Na₂LiP₃O₉·4H₂O [P-1, #2] / r²SCAN / gap slope with pressure 98.8 meV/GPa / computed gap slope with log volume -2.97 eV / computed least direct gap slope with log volume -3.33 eV / hydrostatic bulk modulus 30.0 GPa
RuNa₂O₃ [C2/c, #15] / r²SCAN / gap slope with pressure -2.3 meV/GPa / computed gap slope with log volume 0.24 eV / computed least direct gap slope with log volume 0.32 eV / log moment slope with log volume 0.12 / hydrostatic bulk modulus 105 GPa
Ca₃C₃Se [P-6m2, #187] / r²SCAN / gap slope with pressure -6.5 meV/GPa / computed gap slope with log volume 0.41 eV / computed least direct gap slope with log volume -0.96 eV / hydrostatic bulk modulus 63.3 GPa
ZrPbO₃ [P4mm, #99] / r²SCAN / gap slope with pressure 5.8 meV/GPa / computed gap slope with log volume -0.75 eV / computed least direct gap slope with log volume 1.13 eV / hydrostatic bulk modulus 129 GPa; vs experimental value: ZrPbO3 (orthorhombic (I), Pbam): bulk modulus = 154 GPa (K0' fixed at 4, Birch-Murnaghan fit, X-ray diffraction)
Nb₂AgPS₁₀ [C2/c, #15] / r2SCAN+rVV10 / gap slope with pressure -69.6 meV/GPa / computed gap slope with log volume 1.58 eV / computed least direct gap slope with log volume 1.58 eV / hydrostatic bulk modulus 22.6 GPa
Pb5V3O12F [P63/m] / r²SCAN / gap slope with pressure -40.3 meV/GPa / computed gap slope with log volume 2.50 eV / hydrostatic bulk modulus 62.0 GPa
BiCdSrH [P4/nmm, #129] / r²SCAN / gap slope with pressure 9.3 meV/GPa / computed gap slope with log volume -0.32 eV / computed least direct gap slope with log volume -0.32 eV / hydrostatic bulk modulus 34.7 GPa
Ti₂CaO₅ [Cmcm, #63] / r²SCAN / gap slope with pressure 20.7 meV/GPa / computed gap slope with log volume -3.02 eV / computed least direct gap slope with log volume -0.26 eV / hydrostatic bulk modulus 146 GPa